DFT results

At the DFT-PBEsol level, the (110) L10 FeNi surface in P4/mmm (5.2 Å film) shows a surface energy of 2.79 J/m2.
According to DFT (r2SCAN), the (001) surface of PtGa in P213 (9.9 Å film) (remark: doubtful: it includes the strain energy of another functional's geometry) has a surface energy of 1.14 J/m2.
At the DFT-PBEsol level, the (110) orthorhombic BaGe₅ surface in Imma (8.4 Å film) shows a surface energy of 0.69 J/m2.
According to SevenNet-l3i5 (machine-learned potential), the (110) tetragonal ordered Sc₀.₆In₀.₄N surface in I4/mmm (4.5 Å film) has a surface energy of 0.82 J/m2.
At the DFT-PBEsol level, the (111) face-centered cubic Rh surface (4.4 Å film) shows a surface energy of 2.38 J/m2.
According to vdW-DF-cx, the (112̄0) hexagonal TiNb₄AlC₂ surface in P6̄m2 (4.6 Å film) (remark: doubtful: it includes the strain energy of another functional's geometry) has a surface energy of 2.95 J/m2.
According to DFT-PBEsol, the (001) tetragonal ZrNi₄As₂ surface in P4₂/mnm (9.3 Å film) has a surface energy of 1.89 J/m2.
At the PET-MAD-S 1.6 (machine-learned potential) level, the (100) tetragonal Ba₃Ge₂ surface in P4₃2₁2 (9.4 Å film) shows a surface energy of 0.59 J/m2.
According to PET-OMat-S (machine-learned potential), the (100) orthorhombic NbW₃C₄ surface in Imm2 (7.4 Å film) has a surface energy of 3.34 J/m2.
At the DFT-PBE level, the (11-20) surface of InAlPSb in P3m1 (4.3 Å film) shows a surface energy of 0.40 J/m2.
At the PET-OMAD-S (machine-learned potential) level, the (112̄0) hexagonal TiTaSi₂ surface in P6̄m2 (7.3 Å film) shows a surface energy of 1.96 J/m2.
According to SevenNet-0 (machine-learned potential), the (100) CaC2-type LuC₂ surface (3.5 Å film) has a surface energy of 0.93 J/m2.
At the DFT (LDA) level, the (100) surface of MgCu2O3 in Pmmn (6.0 Å film) (remark: doubtful: it includes the strain energy of another functional's geometry) shows a surface energy of 1.44 J/m2.
According to DFT-PBE, the (11-20) surface of ZnSnN2 in P-6m2 (7.4 Å film) has a surface energy of 0.86 J/m2.
According to DFT (r2SCAN), the (010) orthorhombic Ta₃CN₂ surface in Imm2 (13.5 Å film) (remark: doubtful: it includes the strain energy of another functional's geometry) has a surface energy of 3.66 J/m2.
According to MACE-MPA-0 (machine-learned potential), the (100) surface of GeSiN2O in P21 (14.4 Å film) has a surface energy of 1.59 J/m2.